DFT results

SiOCH model surface of methylated a-SiO2 (2.8 Si-CH3/nm², 1.4 OH/nm²), reaction [C2H3O2]* + Ru(dmbd)(CO)3 → [C2H3O2]Ru(dmbd)(CO)2* + CO (Ru(dmbd)(CO)3 = tricarbonyl(2,3-dimethylbutadiene)ruthenium) at a full inhibitor layer of acetic acid (bound by AcOH + OH* → C2H3O2* + H2O; 0.7 per nm²), 1.45 nm² supercell, gas pressure 10 Pa; transition-state theory on optB88-vdW//r2SCAN+rVV10 (remark: not checked against measurements; from a constrained structure, not a true saddle; one patch of a glass that a learned potential made; the slab may have a lower form; with estimated vibrations); base-10 logarithm of the unimolecular rate constant from the adsorbed state in s⁻¹ at 250 °C: -5.7